Simulation summary

With PET-MAD-S 1.6+D3(BJ) (machine-learned potential), we obtain for ZrSn₃S₈ (P3̄m1, No. 164) an arithmetic mean of the Voigt and Reuss shear moduli of 22.24 GPa, a VRH Young's modulus of 55.78 GPa, a second-order elastic constant C11 of 123.4 GPa, a second-order elastic constant C12 of 38.39 GPa, a second-order elastic constant C13 of 13.07 GPa and a second-order elastic constant C33 of 35.40 GPa.
Calculations on MgCo₆Si₅Ge (P6̄m2, No. 187) with PET-OMat-S (machine-learned potential) yield an arithmetic mean of the Voigt and Reuss shear moduli of 101.3 GPa, a VRH Young's modulus of 255.2 GPa and a Γ-point frequency of the computational cell's topmost phonon branch of 481.5 cm-1.
With MACE-MPA-0 (machine-learned potential), we obtain for In₃GaSbP₃ (Amm2, No. 38) an arithmetic mean of the Voigt and Reuss shear moduli of 26.81 GPa, a VRH Young's modulus of 70.33 GPa, a Γ-point frequency of the computational cell's topmost phonon branch of 316.5 cm-1, an energy relative to the composition-weighted average of In₃GaSb₄ and In₃GaP₄ in their Amm2 forms of 8.402 meV per atom, a Voigt-Reuss-Hill Poisson ratio ν_VRH of 0.311 and an empirical Vickers hardness estimate of 4.049 GPa.
With SevenNet-l3i5 (machine-learned potential), we obtain for Cr5Te5S3 (Cm) an arithmetic mean of the Voigt and Reuss shear moduli of 22.25 GPa, a VRH Young's modulus of 55.68 GPa and a Γ-point frequency of the computational cell's topmost phonon branch of 327.7 cm-1.
With PET-MAD-S 1.6 (machine-learned potential), we obtain for In₈Al₂P₆Sb₃As (Pm, No. 6) an arithmetic mean of the Voigt and Reuss shear moduli of 26.82 GPa, a VRH Young's modulus of 69.71 GPa, a Γ-point frequency of the computational cell's topmost phonon branch of 371.1 cm-1, an energy relative to the composition-weighted average of In₄AlP₃As₂ and In₄AlP₃Sb₂ in their R3m forms of -0.164 meV per atom, a Voigt-Reuss-Hill Poisson ratio ν_VRH of 0.299 and an empirical Vickers hardness estimate of 4.050 GPa.
With MACE-MPA-0 (machine-learned potential), we obtain for Ti2GeO6 (C2) an arithmetic mean of the Voigt and Reuss shear moduli of 17.02 GPa, a VRH Young's modulus of 39.49 GPa, a Γ-point frequency of the computational cell's topmost phonon branch of 882.2 cm-1 and an energy relative to the composition-weighted average of GeO₂ and TiO₂ in their P3121 forms of -7.791 meV per atom.
With SevenNet-l3i5 (machine-learned potential), we obtain for tellurium (Pm3̄m, No. 221) an arithmetic mean of the Voigt and Reuss shear moduli of 7.10 GPa, a VRH Young's modulus of 20.28 GPa, a second-order elastic constant C11 of 73.74 GPa, a second-order elastic constant C12 of 32.81 GPa, a second-order elastic constant C44 of 2.83 GPa and a Voigt-Reuss-Hill Poisson ratio ν_VRH of 0.427. Experiment gives Te (P3121) a Young's modulus of 41.369 GPa. Experiment gives Te (hexagonal, P3121) a Poisson's ratio of 0.33. Experiment gives Te (trigonal, P3121) a shear modulus of 16 GPa.
With MACE-MPA-0 (machine-learned potential), we obtain for Co₄NiCu (Cm, No. 8) an arithmetic mean of the Voigt and Reuss shear moduli of 85.62 GPa, a VRH Young's modulus of 221.8 GPa, a Γ-point frequency of the computational cell's topmost phonon branch of 265.9 cm-1, an energy relative to the composition-weighted average of Co₅Cu and Ni₅Cu in their Cm forms of -12.09 meV per atom, a Voigt-Reuss-Hill Poisson ratio ν_VRH of 0.295 and a polycrystalline longitudinal sound velocity of 5.747 km s⁻¹.
Calculations on plumbous fluoride (Fm3̄m, No. 225) with DFT (PBE) yield an arithmetic mean of the Voigt and Reuss shear moduli of 19.51 GPa, a VRH Young's modulus of 54.07 GPa, a second-order elastic constant C11 of 111.2 GPa, a second-order elastic constant C12 of 62.59 GPa, a second-order elastic constant C44 of 16.85 GPa and a Voigt-Reuss-Hill Poisson ratio ν_VRH of 0.386. Experimentally, it has a shear modulus of 22.97 GPa (fluorite, 300 K, Hill average of single-crystal elastic constants, ultrasonic pulse), a Young's modulus of 60.6 GPa (β), a C11 of 88.8 GPa (fluorite, single crystal), a C12 of 47.2 GPa (cubic, single crystal, 300 K), a C44 of 24.54 GPa (cubic, single crystal, 300 K) and a Poisson's ratio of 0.333 (fluorite, 300 K, Hill average of single-crystal elastic constants, ultrasonic pulse).
With MACE-MPA-0+D3(BJ) (machine-learned potential), we obtain for In₃Ga₃AsPSb₄ (Cm, No. 8) an arithmetic mean of the Voigt and Reuss shear moduli of 22.11 GPa, a VRH Young's modulus of 58.15 GPa, a Γ-point frequency of the computational cell's topmost phonon branch of 328.1 cm-1 and an energy relative to the composition-weighted average of In₃Ga₃As₂Sb₄ and In₃Ga₃P₂Sb₄ in their Cm forms of 0.199 meV per atom.
Calculations on Y₄O₄BrCl₃ (I4mm, No. 107) with SevenNet-0 (machine-learned potential) yield an arithmetic mean of the Voigt and Reuss shear moduli of 21.60 GPa, a VRH Young's modulus of 51.65 GPa, a Γ-point frequency of the computational cell's topmost phonon branch of 596.5 cm-1, a Voigt-Reuss-Hill Poisson ratio ν_VRH of 0.195, a polycrystalline longitudinal sound velocity of 3.717 km s⁻¹ and a speed of sound (shear waves, polycrystal) of 2.287 km s⁻¹.
With PET-OMat-S (machine-learned potential), we obtain for RuCoPd₂Si₈ (R3̄m, No. 166) an arithmetic mean of the Voigt and Reuss shear moduli of 38.41 GPa, a VRH Young's modulus of 105.9 GPa, a second-order elastic constant C11 of 199.5 GPa, a second-order elastic constant C12 of 121.4 GPa, a second-order elastic constant C13 of 117.8 GPa and a second-order elastic constant C33 of 189.7 GPa.
With PET-OMAD-S (machine-learned potential), we obtain for Sc₄InAl₂GaN₈ (P2/m, No. 10) an arithmetic mean of the Voigt and Reuss shear moduli of 139.5 GPa, a VRH Young's modulus of 339.8 GPa and a Γ-point frequency of the computational cell's topmost phonon branch of 707.8 cm-1.
With SevenNet-0 (machine-learned potential), we obtain for Pt₂Pd₂AlZn₃ (Fmm2, No. 42) (remark: doubtful: it relaxed to a cell whose proportions differ from the given one's by over 8%) an arithmetic mean of the Voigt and Reuss shear moduli of 13.44 GPa, a VRH Young's modulus of 39.02 GPa, a Γ-point frequency of the computational cell's topmost phonon branch of 255.8 cm-1, an energy relative to the composition-weighted average of PtPdZn₂ and PtPdAl₂ in their Pmmm forms of -22.91 meV per atom, a Voigt-Reuss-Hill Poisson ratio ν_VRH of 0.452 and a polycrystalline longitudinal sound velocity of 3.612 km s⁻¹.
With PET-OMat-S (machine-learned potential), we obtain for Mn2Fe2Co (C2/m) an arithmetic mean of the Voigt and Reuss shear moduli of 77.90 GPa, a VRH Young's modulus of 203.8 GPa, a Voigt-Reuss-Hill Poisson ratio ν_VRH of 0.308, a polycrystalline longitudinal sound velocity of 5.821 km s⁻¹, a speed of sound (shear waves, polycrystal) of 3.066 km s⁻¹ and a Debye temperature ΘD from the average sound velocity of 455.6 K.
Calculations on AlSnN₂Br (I4̄m2, No. 119) with PET-OMAD-S (machine-learned potential) yield an arithmetic mean of the Voigt and Reuss shear moduli of 60.29 GPa, a VRH Young's modulus of 154.5 GPa, a second-order elastic constant C11 of 171.0 GPa, a second-order elastic constant C12 of 75.09 GPa, a second-order elastic constant C13 of 84.05 GPa and a second-order elastic constant C33 of 248.9 GPa.
With GFN1-xTB (tight binding), we obtain for AlGa3N4 (P-43m) an arithmetic mean of the Voigt and Reuss shear moduli of 53.17 GPa, a VRH Young's modulus of 135.0 GPa, a second-order elastic constant C11 of 146.6 GPa, a second-order elastic constant C12 of 73.29 GPa, a second-order elastic constant C44 of 68.23 GPa and a Voigt-Reuss-Hill Poisson ratio ν_VRH of 0.270.
With MACE-MPA-0 (machine-learned potential), we obtain for TiPtSi₂ (Pmn2₁, No. 31) an arithmetic mean of the Voigt and Reuss shear moduli of 24.56 GPa and a VRH Young's modulus of 69.79 GPa.
With DFT (PBE), we obtain for TaNbP₂O₁₀ (P4mm, No. 99) an arithmetic mean of the Voigt and Reuss shear moduli of 57.98 GPa, a VRH Young's modulus of 145.5 GPa, a Γ-point frequency of the computational cell's topmost phonon branch of 1133 cm-1, an energy relative to the composition-weighted average of NbPO₅ and TaPO₅ in their P4/nmm forms of 1.108 meV per atom, a Voigt-Reuss-Hill Poisson ratio ν_VRH of 0.255 and a polycrystalline longitudinal sound velocity of 6.106 km s⁻¹.
Calculations on Au₂Ag₅PdIn₂ (Pm, No. 6) with SevenNet-l3i5 (machine-learned potential) yield an arithmetic mean of the Voigt and Reuss shear moduli of 11.99 GPa, a VRH Young's modulus of 34.33 GPa, a Γ-point frequency of the computational cell's topmost phonon branch of 162.7 cm-1, an energy relative to the composition-weighted average of AuAg₃In and AuPd₃In in their R3m forms of -26.89 meV per atom, a Voigt-Reuss-Hill Poisson ratio ν_VRH of 0.432 and a polycrystalline longitudinal sound velocity of 2.996 km s⁻¹.
Calculations on Ni₂GeSi (P2₁, No. 4) with MACE-MPA-0 (machine-learned potential) yield an arithmetic mean of the Voigt and Reuss shear moduli of 44.60 GPa, a VRH Young's modulus of 122.2 GPa, a Voigt-Reuss-Hill Poisson ratio ν_VRH of 0.370, a polycrystalline longitudinal sound velocity of 5.373 km s⁻¹, a speed of sound (shear waves, polycrystal) of 2.441 km s⁻¹ and a Debye temperature ΘD from the average sound velocity of 356.9 K.
With PET-MAD-S 1.6 (machine-learned potential), we obtain for Pd₄ZnAl (Pmn2₁, No. 31) an arithmetic mean of the Voigt and Reuss shear moduli of 56.00 GPa and a VRH Young's modulus of 149.6 GPa.
With SevenNet-l3i5 (machine-learned potential), we obtain for YCo2Ni2B (C222) an arithmetic mean of the Voigt and Reuss shear moduli of 54.31 GPa, a VRH Young's modulus of 146.6 GPa, a Γ-point frequency of the computational cell's topmost phonon branch of 593.1 cm-1, an energy relative to the composition-weighted average of YNi₄B and YCo₄B in their P6/mmm forms of 19.66 meV per atom, a Voigt-Reuss-Hill Poisson ratio ν_VRH of 0.349 and a polycrystalline longitudinal sound velocity of 5.596 km s⁻¹.
With WC, we obtain for InCu₃O₂ (R3̄m, No. 166) an arithmetic mean of the Voigt and Reuss shear moduli of 7.92 GPa, a VRH Young's modulus of 22.86 GPa, a second-order elastic constant C11 of 85.86 GPa, a second-order elastic constant C12 of 49.63 GPa, a second-order elastic constant C13 of 58.67 GPa and a second-order elastic constant C33 of 94.60 GPa.
Calculations on AlInP₂ (P4̄m2, No. 115) with DFT (PBEsol) yield an arithmetic mean of the Voigt and Reuss shear moduli of 38.14 GPa, a VRH Young's modulus of 98.24 GPa, an energy relative to the composition-weighted average of AlP and InP in their F4̄3m forms of 10.25 meV per atom, a Voigt-Reuss-Hill Poisson ratio ν_VRH of 0.288, a polycrystalline longitudinal sound velocity of 5.867 km s⁻¹ and a speed of sound (shear waves, polycrystal) of 3.202 km s⁻¹.
Calculations on SnSi₃Ge₄ (P4̄3m, No. 215) with DFT (PBEsol) yield an arithmetic mean of the Voigt and Reuss shear moduli of 47.92 GPa, a VRH Young's modulus of 117.6 GPa, an energy relative to the composition-weighted average of SiGe and SnGe in their F4̄3m forms of 36.60 meV per atom, a Voigt-Reuss-Hill Poisson ratio ν_VRH of 0.227, an empirical Vickers hardness estimate of 7.236 GPa and a polycrystalline longitudinal sound velocity of 5.508 km s⁻¹.
Calculations on AlInGa₂P₃As (Pm, No. 6) with GFN1-xTB (tight binding) yield an arithmetic mean of the Voigt and Reuss shear moduli of 31.84 GPa, a VRH Young's modulus of 82.73 GPa, a Voigt-Reuss-Hill Poisson ratio ν_VRH of 0.299, an empirical Vickers hardness estimate of 4.808 GPa, a polycrystalline longitudinal sound velocity of 5.238 km s⁻¹ and a speed of sound (shear waves, polycrystal) of 2.805 km s⁻¹.
With PET-MAD-S 1.6 (machine-learned potential), we obtain for ScAl₂Ga₃As₆ (P31m, No. 157) an arithmetic mean of the Voigt and Reuss shear moduli of 28.14 GPa, a VRH Young's modulus of 73.73 GPa, a Γ-point frequency of the computational cell's topmost phonon branch of 353.3 cm-1 and an energy relative to the composition-weighted average of AlGaAs₂ and ScGaAs₂ in their P3m1 forms of 13.22 meV per atom.
With MACE-MPA-0 (machine-learned potential), we obtain for Li2BaCaH6 (Fm-3m) an arithmetic mean of the Voigt and Reuss shear moduli of 49.10 GPa, a VRH Young's modulus of 112.4 GPa, a Γ-point frequency of the computational cell's topmost phonon branch of 1153 cm-1, a Voigt-Reuss-Hill Poisson ratio ν_VRH of 0.144, a polycrystalline longitudinal sound velocity of 6.432 km s⁻¹ and a speed of sound (shear waves, polycrystal) of 4.146 km s⁻¹.
Calculations on MgZnSi₂O₆ (R3, No. 146) with MACE-MPA-0 (machine-learned potential) yield an arithmetic mean of the Voigt and Reuss shear moduli of 100.1 GPa, a VRH Young's modulus of 248.8 GPa, a Γ-point frequency of the computational cell's topmost phonon branch of 789.6 cm-1, an energy relative to the composition-weighted average of ZnSiO₃ and MgSiO₃ in their R32 forms of -10.28 meV per atom, a Voigt-Reuss-Hill Poisson ratio ν_VRH of 0.242 and a polycrystalline longitudinal sound velocity of 8.171 km s⁻¹.
Calculations on W2GeSi3 (Amm2) with PET-OMAD-S (machine-learned potential) yield an arithmetic mean of the Voigt and Reuss shear moduli of 161.5 GPa and a VRH Young's modulus of 384.8 GPa.
Calculations on Ta₂NbGe₆ (C222, No. 21) with SevenNet-0 (machine-learned potential) yield an arithmetic mean of the Voigt and Reuss shear moduli of 57.88 GPa and a VRH Young's modulus of 154.4 GPa.